| Formula | Symmetry | Functional | Remark | ΔE_mix vs. Pmmn RbCN and Pmmn CsCN [meV/atom] |
|---|---|---|---|---|
| CsRbC2N2 | #25 | r2SCAN0 | doubtful: the cell and its end members may not have kept one structure | 10.06 |